{"formula": "low-density non-crystalline InGaZnO4 (mass density 4.75 g/cm³)", "case": "In atom (with a share of the trapped electrons; neighbours O at 2.12, 2.13, 2.25, 2.28 and 2.37 Å; nearest metal In at 2.80 Å; 2.38 Å from the defect) at an O vacancy holding one H (charge -1; as H on metal; the missing O was bonded to 2 In and 1 Zn; nearest metals In at 1.4 Å, In at 2.4 Å, Zn at 2.6 Å, Ga at 3.1 Å and In at 3.7 Å)", "xc": "LAK ΔSCF on r2SCAN geometries", "remark": "not checked against measurements; a learned potential made the glass; metals trap two of the electrons, and in HSE06 such forms are almost never as stable as charge +1; without the cell's charged background, about 0.2 eV higher per unit of positive charge", "core-level In 3d binding-energy shift (relative to its element's mean in the defect-free film) [eV]": -0.29}